Calculated properties

| formula | symmetry | functional | result |
|---|---|---|---|
| orthorhombic BaGeO3 | - | r²SCAN | average QTAIM charge of Ba 1.65 e; average QTAIM charge of Ge 2.40 e; average QTAIM charge of O -1.35 e |
| Hf4ZrRh5 | P4/mmm | r²SCAN | average QTAIM charge of Hf 1.62 e; average QTAIM charge of Zr 1.49 e; average QTAIM charge of Rh -1.60 e |
| tetragonal YCo9Si4 | No. 140 | r²SCAN | average QTAIM charge of Y 1.83 e; average QTAIM charge of Co -0.27 e; average QTAIM charge of Si 0.16 e |
| monoclinic K2HgCdF6 | No. 14 | r²SCAN | average QTAIM charge of K 0.90 e; average QTAIM charge of Hg 1.32 e; average QTAIM charge of Cd 1.49 e; average QTAIM charge of F -0.77 e |
| tetragonal Ba4AgZn | No. 123 | r2SCAN+rVV10 | average QTAIM charge of Ba 0.73 e; average QTAIM charge of Ag -1.49 e; average QTAIM charge of Zn -1.44 e |
| Rb2KNaI4 | P2/m | r2SCAN+rVV10 | average QTAIM charge of Rb 0.82 e; average QTAIM charge of K 0.82 e; average QTAIM charge of Na 0.88 e; average QTAIM charge of I -0.83 e |
| rhombohedral BaSrPdAl | No. 160 | r2SCAN+rVV10 | average QTAIM charge of Ba 0.86 e; average QTAIM charge of Sr 0.87 e; average QTAIM charge of Pd -2.27 e; average QTAIM charge of Al 0.53 e |
| TiTaB | Cmcm | r²SCAN | average QTAIM charge of Ti 1.36 e; average QTAIM charge of Ta -0.16 e; average QTAIM charge of B -1.20 e |